Calculated properties

KNaTe [Pnma, no. 62], (001) slab, film thickness 9.4 Å by PBE+D4 -> conduction band minimum below the vacuum level 1.74 eV
Pb₃S₂Se [P3̄m1, no. 164], (101̄0) slab, film thickness 14.6 Å by DFT (PBEsol) -> conduction band minimum below the vacuum level 4.10 eV
β-MgCl2 [P-3m1] by DFT (PBE) -> computed Eg 5.57 eV; vs measured: MgCl2 (R-3m): band gap 9.2 eV
WMoS3Se [Pm], sheet, 2 layers by DFT-LDA (remark: doubtful) -> ionization energy 5.76 eV
LuAl3N4 [P3m1] by DFT (PBEsol) -> lattice constant a 3.232 angstrom, lattice parameter c 10.47 angstrom
InGaS₂ [R3m, no. 160] by PBE+D3(BJ) -> C13 11.75 GPa, C33 37.59 GPa, C44 12.14 GPa, νH 0.240
MnFePdNi [Pmm2], (110) surface, 4.3 Å film by DFT-LDA -> net magnetization 2.00 μ_B/atom
AlIn₇P₆As₂ [C2, no. 5] by HSEsol -> computed Eg 1.12 eV
TiNbCN [C2/m], (010) surface, 7.7 Å film by r2SCAN meta-GGA -> mean nearest-neighbour (NN) spacing 2.076 angstrom, film thickness measured between the outermost atomic centers 6.188 angstrom, minimum interatomic distance 2.005 angstrom
GeSnO₄ [Cmmm, no. 65], Sb incorporated on the Ge sublattice, 1-in-4 replacement by r2SCAN+D3(BJ)-ATM -> substitutional energy 1.78 eV
RuIr, thin (110)-oriented layer, film thickness ~8 Å, {100}-oriented with respect to the parent cubic axes by DFT (PBE) -> density of states N(E) averaged over approximately EF ± 0.2 eV 1.220 states/eV per atom
3C-carborundum [F4̄3m, no. 216], (110) slab, H-terminated 12.3 Å slab by HSE06@PBE -> ionization energy 5.67 eV
MgTaNbO₆ [P4̄2₁m, no. 113], (101) slab, film thickness 8.4 Å by DFT (PBEsol) -> mean nearest-neighbour (NN) spacing 1.898 angstrom, film thickness measured between the outermost atomic centers 7.571 angstrom, minimum interatomic distance 1.794 angstrom
TlSe (thallium monoselenide) [I4/mcm, no. 140], (101) slab, film thickness 10.3 Å by DFT-LDA -> mean nearest-neighbour (NN) spacing 2.706 angstrom, film thickness measured between the outermost atomic centers 8.860 angstrom, minimum interatomic distance 2.550 angstrom
Ba₂PtAuAs₂ [P6̄m2, no. 187], (112̄0) slab, film thickness 6.7 Å by DFT (PBE) -> E_surf 0.67 J/m^2
CaZn₂Sb₂ [P3̄m1, no. 164], (101̄1) slab, film thickness 3.5 Å by DFT (PBE) -> mean nearest-neighbour (NN) spacing 2.785 angstrom, film thickness measured between the outermost atomic centers 0.963 angstrom, minimum interatomic distance 2.679 angstrom
H₄MgZnO₄ [C2/m, no. 12] by PBE+D3(BJ) -> mean atomic volume 8.1 A^3/atom
Ta₃CN₂ [P6̄m2, no. 187], Sb incorporated on the Ta sublattice (next to 6 N), 1-in-12 replacement by DFT (PBE) (remark: doubtful) -> substitutional energy 5.67 eV
Cr₂MoO₉ [Cmmm, no. 65] by DFT (PBEsol) -> mean atomic volume 13.3 A^3/atom
YSc2In2N5 [C2/m], (100) surface, 9.5 Å film by rVV10 (remark: doubtful: it includes the strain energy of another functional's geometry) -> E_surf 2.25 J/m^2
Ga₂AlAs₂Sb [I4̄m2, no. 119] by GLLB-SC -> computed Eg 0.51 eV
MgPbC₂N₄ [C2/m, no. 12] by r2SCAN meta-GGA -> computed widest band gap in the vicinity of the Fermi level 1.134 eV, computed E_LUMO − E_HOMO 1.134 eV
Lu₂HgS₄ [Fd3̄m, no. 227] by DFT (PBEsol) -> lattice constant a 10.98 angstrom, density ρ 6.817 g/cm3, mean nearest-neighbour (NN) spacing 2.575 angstrom, mean bond length at the Hg site for 4-fold coordination 2.545 angstrom
TaC (tantalum(IV) carbide) [P6₃/mmc, no. 194], neutral Ta monovacancy, periodic cell with 32 atoms by DFT (PBE) -> average nearest-neighbor outward relaxation at the defect site 0.051 angstrom, maximum host-atom displacement 0.109 angstrom
CrPCl [P3m1], sheet, 1 layer by rev-vdW-DF2 -> maximum local spin moment 2.356 μB
MgZn₃O₄ [Pm, no. 6] by r2SCAN meta-GGA -> reciprocal of the direction-averaged inverse hole effective mass 0.749 m₀
InGa₅P₃Sb₂As [Pm, no. 6] by PBE+D3(BJ) -> mean atomic volume 24.4 A^3/atom
W₃Mn [R3̄m, no. 166], (0001) slab, film thickness 5.3 Å by MACE-MPA-0 (machine-learned potential) -> E_surf 3.36 J/m^2
NbC (columbium carbide) [I4/mmm, no. 139], (001) biaxial strain, ε∥ = -0.8% by DFT (PBEsol) -> lattice constant a 3.116 angstrom, lattice parameter c 4.462 angstrom
Hf3ZrN4 [I4/mmm], neutral C interstitial, 32-atom cell, from the pure elements by DFT-LDA (remark: doubtful: it includes the strain energy of another functional's geometry) -> formation energy 3.75 eV
CoPd₂Ni₃ [Amm2, no. 38], (010) slab, film thickness 5.6 Å by DFT (PBE) -> work function 4.78 eV
ZrP₂ (zirconium diphosphide) [Pnma, no. 62], (010) slab, film thickness 3.5 Å by DFT (PBE) -> work function 4.20 eV